Computed values

Task: estimate the r2SCAN+rVV10 result for a P_Se center in rhombohedral Te2Se in R3m, No. 160 (1 in 16) (remark: doubtful: it includes the strain energy of another functional's geometry).
Answer: substitutional energy 1.36 eV

Q: What does HSE12 give for monoclinic Cs2In2As2O in C2/m, No. 12 (remark: doubtful)?
A: The harmonic average of the effective mass of holes over crystal directions is 0.725 m_e.

Q: What does r²SCAN give for a neutral S vacancy (site 2 of 4) in KCr5S8 in C2/m (28-atom cell, from the pure elements) (remark: not the ground state)?
A: The energy of formation is 3.71 eV.

Q: What does PET-MAD-S 1.6 (machine-learned potential) give for the (100) facet of orthorhombic Au3Ag2In in Pmmn, No. 59 (4.8 Å film)?
A: The surface energy per unit area is 0.70 J/m2.

Q: What does r2SCAN+SOC give for monoclinic Pb3Cd3S4Se2 in Cm, No. 8?
A: The calculated largest spacing between adjacent energy levels near the Fermi level is 1.167 eV and the calculated E_gap (HOMO-LUMO) is 1.167 eV.

Task: estimate the r²SCAN result for ZnWF6 in R-3.
Answer: a 5.010 angstrom and c 14.23 angstrom

Q: What does BEEF-vdW give for GeCr2VSe2S4 in P1 (remark: doubtful: it includes the strain energy of another functional's geometry)?
A: The formation energy is -0.54 eV per atom.

Task: estimate the optB88-vdW result for monoclinic Cu5AgSn2Sb2 in Pm, No. 6 (remark: doubtful: it includes the strain energy of another functional's geometry).
Answer: formation energy 0.22 eV per atom

Q: What does DFT-LDA give for a B_i[0] center in monoclinic Mg3Ni4P4 in C2/m, No. 12 (33-atom cell, from the pure elements) (remark: doubtful: it includes the strain energy of another functional's geometry)?
A: The energy of formation is 1.22 eV.

Q: What does r²SCAN give for a V_Co[0] center (next to 8 Co and 4 Cu) in tetragonal Co3Cu in P4/mmm, No. 123 (32-atom cell)?
A: The electronic DOS in a window of about ±0.4 eV centered on the Fermi energy is 0.740 states/eV per atom, the spin polarization ratio near the Fermi energy is -64.94 %, the total magnetization of the cell is 41.77 Bohr magnetons and the max. atomic spin moment ms is 1.956 Bohr magnetons.

Task: estimate the r²SCAN result for a film, in (001) orientation, of NiAu2Zn2 (about 11 Å thick (on the ordered crystal's own axes), with Li for the outermost Zn).
Answer: vacuum work function 3.21 eV

Task: estimate the r2SCAN+D4 result for a neutral F vacancy in NaSrGaF6 in P312 (27-atom cell).
Answer: total magnetization of the cell 1 Bohr magnetons and max. atomic spin moment ms 0.145 Bohr magnetons

Q: What does r2SCAN+D3(BJ) give for a free-standing 2D crystal of triclinic SnAu2F8 in P-1, No. 2 (2 layers)?
A: The ionization energy is 9.24 eV.

Task: estimate the r²SCAN result for orthorhombic ordered Zr1.5Ti1.5CN2 in Pmm2, No. 25.
Answer: a 3.153 angstrom, b-axis lattice constant 4.478 angstrom and c 9.474 angstrom

Task: estimate the r²SCAN result for Mn3Fe3PtCo in P4mm.
Answer: magnetization M 2.78 Bohr magnetons per atom

Q: What does DFT-LDA give for a V_Mg[0] center (site 2 of 2) in monoclinic MgCd2S3 in Cm, No. 8 (36-atom cell)?
A: The total magnetization of the cell is 0.000 Bohr magnetons and the max. atomic spin moment ms is 0.000 Bohr magnetons.

Q: What does MACE-MPA-0 (machine-learned potential) give for monoclinic HfZr2S2Te3Se in Cm, No. 8 (remark: doubtful: it includes the strain energy of another functional's geometry)?
A: The HfZr2S2Se4–HfZr2S2Te4 mixing energy (Cm endmembers as reference) is -0.026 meV atom⁻¹.

Q: What does r2SCAN+SOC give for Al in I4/mmm?
A: The electronic DOS in a window of about ±0.4 eV centered on the Fermi energy is 0.362 states/eV per atom.

Q: What does HISS give for the (100) surface of CdHg4S2Se3 in Imm2 (4.3 Å film)?
A: The electron affinity is 3.99 eV.

Task: estimate the GGA-PBEsol result for monoclinic Cd6S5Se in Cm, No. 8.
Answer: calculated VBM–CBM gap 0.92 eV

Q: What does rVV10 give for a free-standing 2D crystal of orthorhombic ordered ScOCl0.5Br0.5 in Pmm2, No. 25 (1 layer)?
A: The effective mass of electrons is 1.21 m_e.

Task: estimate the HSE result for trigonal RuCu8Al3 in P3m1, No. 156.
Answer: electronic DOS in a window of about ±0.4 eV centered on the Fermi energy 0.271 states/eV per atom

Q: What does HSE give for a Sn_Ir center in A15 Cr3Ir (25% Sn)?
A: The electronic DOS in a window of about ±0.4 eV centered on the Fermi energy is 0.694 states/eV per atom.

Q: What does r²SCAN give for FeCo4 in P-3m1?
A: The formation energy is 0.03 eV per atom.

Q: What does r²SCAN give for In substituting for Ge in FeGe2 in I4/mcm (1 in 16)?
A: The a is 5.991 angstrom, the c is 4.925 angstrom, the average distance from the dopant site to its 15 nearest neighbors is 2.958 angstrom and the relative change in volume per atom is 2.643 %.

Task: estimate the PET-OMat-S (machine-learned potential) result for trigonal Co3Si2 in P-3m1, No. 164.
Answer: formation energy -0.42 eV per atom

Task: estimate the rev-vdW-DF2 result for the (100) facet of monoclinic La8Al2Ge in C2/m, No. 12 (8.8 Å film).
Answer: electronic DOS in a window of about ±0.2 eV centered on the Fermi energy 1.399 states/eV per atom

Q: What does r2SCAN+D4+SOC give for a neutral Se vacancy (site 2 of 3) in Cd4HgS2Se3 in P1 (30-atom cell, from the pure elements) (remark: doubtful: it includes the strain energy of another functional's geometry)?
A: The energy of formation is 2.44 eV.

Q: What does GGA-PBEsol give for a Co_Fe center (next to 4 Fe, 4 Ni and 4 Pd) in tetragonal Fe5PtPd2Ni2 in P4mm, No. 99 (10% Co)?
A: The electronic DOS in a window of about ±0.4 eV centered on the Fermi energy is 0.822 states/eV per atom, the spin polarization ratio near the Fermi energy is -52.16 %, the total magnetization of the cell is 31.38 Bohr magnetons and the max. atomic spin moment ms is 2.903 Bohr magnetons.

Task: estimate the HSE result for cubic NaBa2O6At in Fm-3m, No. 225.
Answer: shear modulus (VRH average) 47.67 GPa, Young's modulus E in the Hill approximation 118.5 GPa, elastic constant C11 144.9 GPa, elastic constant C12 42.52 GPa, elastic constant C44 45.45 GPa and Poisson's ratio (Voigt–Reuss–Hill average) 0.242

Q: What does MS2 give for CuNiAl12 in R-3 (remark: doubtful: it includes the strain energy of another functional's geometry)?
A: The NiAl6–CuAl6 mixing energy (R-3 endmembers as reference) is 0.055 meV atom⁻¹.

Task: estimate the GGA-PBEsol result for the (010) facet of monoclinic Cs2Zn2STe2 in C2/m, No. 12 (11.0 Å film).
Answer: surface energy per unit area 0.26 J/m2